DFT results

[DFT-HSE06] DyWB4 (space group Pbam): mean atomic volume = 10.5 A^3/atom